PBEsol predicts that a substitutional rubidium impurity at the barium site in cubic Ba2OsInO6 (space group Fm-3m, #225) (1 of 6 replaced) (remark: not the ground state) has a M_tot per cell of 8 μB and a maximum atom-resolved spin moment of 1.340 μB. r2SCAN predicts that orthorhombic ordered AlP0.5As0.5 (100) (space group Pca21, #29) (film thickness 13.6 Å) has a CBM depth below vacuum of 4.08 eV. r2SCAN predicts that a substitutional molybdenum impurity at the titanium site in rhombohedral BaTiO3 (1 of 7 replaced) has a length of lattice vector a of 5.665 angstrom, a unit cell dimension c of 6.943 angstrom, a mean distance between the dopant and its 6 nearest neighbours of 1.982 angstrom and a volume change per atom of -0.961 %. r2SCAN gives cubic RuPdAs (110) (space group F-43m, #216) (film thickness 12.1 Å) a surface energy per unit area of 1.49 J/m2.